* Ag<sub>6</sub>SbSn (space group P-6m2): DFT-LDA (remark: doubtful: it includes the strain energy of another functional's geometry) energy of mixing from Ag3Sn and Ag3Sb in the P63/mmc structure 0.950 meV/atom